Formula & Space group & Functional & Remark & Result \\
\hline
orthorhombic YInRu$_2$O$_7$ & Imma & r2SCAN+rVV10 & not the ground state & theoretical VBM–CBM gap 0.0 eV \\
CuPtNi2Al2 & Amm2 & HSE & without LO-TO splitting & highest Γ-point phonon frequency 346 cm⁻¹ \\